Calculated properties

| Crystal | Case | Method | Remark | Result |
|---|---|---|---|---|
| hydroxylated (101) surface of α-cristobalite SiO2 with 4.9 single silanol groups nm⁻² | etch step (*O)3Si(OH) + HCl(g) + H2O(g) → (*O)3SiCl + H2O(g) + H2O(g) (HCl replacing OH, with H2O as the proton's relay), in-plane supercell area: 1.63 nm2 | HSE06-D3(BJ)//r2SCAN+rVV10 | not checked against measurements; a proton is already shared or passed in the adsorbed state | E_coads of both molecules before reaction (negative if bound) -1.35 eV |
| fluorinated (-111) face of monoclinic-phase HfO2 carrying 18.3 fluorine atoms per square nanometer | Ta atom (bonded to 5 Cl, and to F of the surface) of intact adsorbed TaCl5, θ = 0.76 nm⁻² | PBEsol ΔSCF on r2SCAN+rVV10 geometries | its lab check passed, but had no case like this; the surface is metastable, as it has a lower form; partly dissociated, with a bond stretched by over 18%; its calibration, in a metal, may not carry over; a bond of the surface opens; less sure for a transition metal in a compound | Ta 4f7/2 BE (vs. E_vac of the adsorbate-free surface, one-point calibration to experiment) 33.64 eV |